First-principles data

According to rev-vdW-DF2, an ordered monolayer of the phosphonic acid C8H19O3P (R-PO(OH)2 → RPO3* + H2, R = octyl) on clean Co(0001) (4.76 molecules per nm², 1 per cell) (remark: not checked against measurements; uncertain by about 0.2 μB) has an adsorbate-induced shift in the spin moment of the FM slab of 0.6 μB per molecule.